## monoclinic Cd3Al3Sb3S2O in Cm, no. 8
HISS results
ΔH_mix relative to CdAlSbS (R3m) and CdAlSbO (R3m): 2.396 meV/atom